Calculated properties

FeSi2 (C2/m) by PBEsol+SOC (remark: doubtful: it includes the strain energy of another functional's geometry) → relative energy vs. the Cmce polymorph 78.49 meV per atom
CS2 (Pa-3) by rVV10 → relative energy vs. the Cmce polymorph 1323 meV per atom